Computed values

- Cu substituting for Co at the Σ5 (310)[001] symmetric tilt grain boundary in fluorite CoSi2, substituting for Co 1.2 Å from the boundary plane, one solute atom per 0.89 nm²: r2SCAN (remark: not checked against measurements) segregation energy relative to a substitutional site in bulk CoSi₂ (negative = favorable segregation) -0.04 eV